HSE06 on r2SCAN geometries run on amorphous InGaZnO4 of low density (5.53 g/cm³), O atom (bonded to 3 Ga; 2.42 Å from the defect) at an O vacancy holding two H (charge 0; as two H on metals; the missing O was bonded to 1 In, 1 Ga and 1 Zn; nearest metals Zn at 2.6 Å, In at 2.6 Å, Ga at 2.7 Å, Zn at 2.9 Å and Zn at 3.2 Å) (remark: such values missed their lab check; a learned potential made the glass; the sign means little, as η is near 1) finished: C_Q(¹⁷O) = 4.72 MHz